Calculated properties

When the reaction O-H* + MoCl5 → O-MoCl4* + HCl at a full inhibitor layer of trimethoxy(phenyl)silane (bound by SiPh(OMe)3 + H* → SiC8H11O2* + CH4O; 2.1 per nm²), less one molecule per cell, on amorphous SiO2 with 4.1 OH per nm² (1.45 nm² cell, gas at 10 Pa) is calculated with transition-state theory on rev-vdW-DF2//r²SCAN+rVV10 (remark: not checked against measurements; one patch of a glass that a learned potential made; the reference layer relaxed to a lower form; the slab has a lower form; with estimated vibrations), the Arrhenius activation energy of the reaction from the adsorbed state (400 °C) is 1.17 eV, the log10 of the rate constant of the reaction from the adsorbed state in s⁻¹ (400 °C) is 4.4, the log10 of the reverse rate constant in s⁻¹ (400 °C) is 5.4, the Arrhenius activation energy of desorption of the gaseous product (400 °C) is 0.21 eV, the log10 of the rate constant of desorption of the gaseous product in s⁻¹ (400 °C) is 12.7 and the log10 of the reaction probability per collision (400 °C) is -5.8.
When the reaction [C6H13S]* + HfCl4 → Cl* + [C6H13S]HfCl3* at a full inhibitor layer of hexanethiol (bound by HexSH → C6H13S* + ½ H2; 5.7 per nm²), less one molecule per cell, on bare Ru(0001) (1.57 nm² cell, gas at 10 Pa) is calculated with transition-state theory on r²SCAN+rVV10 (remark: not checked against measurements; from a constrained structure, not a true saddle; the top may be a constrained point on the way into the layer; with estimated vibrations), the Arrhenius activation energy of the reaction from the adsorbed state (250 °C) is 0.90 eV, the log10 of the prefactor of the reaction from the adsorbed state in s⁻¹ (250 °C) is 12.1, the log10 of the rate constant of the reaction from the adsorbed state in s⁻¹ (250 °C) is 3.4, the log10 of the reverse rate constant in s⁻¹ (250 °C) is -1.2 and the log10 of the forward rate per site in s⁻¹, ignoring the reverse reaction (250 °C) is -5.0.
We ran transition-state theory on r²SCAN+rVV10 on the reaction [C5H7O2]* + HfI4 → I* + [C5H7O2]HfI3 at a full inhibitor layer of acetylacetone (enol) (bound by Hacac + NH2* → C5H7O2* + NH3; 3.4 per nm²) on amorphous Si3N4 with 4.3 NH2 and 4.3 NH per nm² (1.16 nm² cell, gas at 10 Pa) (remark: not checked against measurements; a higher saddle may lie on the way; its edge-sharing tetrahedra may be unusually reactive; one patch of a glass that a learned potential made; the slab has a lower form; with estimated vibrations) and found that its Arrhenius activation energy of the reaction from the adsorbed state (250 °C) is 3.93 eV, its log10 of the prefactor of the reaction from the adsorbed state in s⁻¹ (250 °C) is 13.1, its log10 of the rate constant of the reaction from the adsorbed state in s⁻¹ (250 °C) is -24.7, its log10 of the reverse rate constant in s⁻¹ (250 °C) is -16.5 and its log10 of the reaction probability per collision (250 °C) is -30.3.
When the reaction [C8H17S]* + MoCl5 → Cl* + [C8H17S]MoCl4 at a full inhibitor layer of 1-octanethiol (bound by OctSH + OH* → C8H17S* + H2O; 4.5 per nm²) on amorphous Al2O3 with 7.2 OH per nm² (1.11 nm² cell, gas at 10 Pa) is calculated with transition-state theory on optB88-vdW//r²SCAN+rVV10 (remark: not checked against measurements; from a constrained structure, not a true saddle; one patch of a glass that a learned potential made; the slab has a lower form; the top may be a constrained point on the way into the layer; with estimated vibrations), the Arrhenius activation energy of the reaction from the adsorbed state (400 °C) is 0.80 eV, the log10 of the rate constant of the reaction from the adsorbed state in s⁻¹ (400 °C) is 6.2, the log10 of the reverse rate constant in s⁻¹ (400 °C) is 5.2 and the log10 of the reaction probability per collision (400 °C) is -6.4.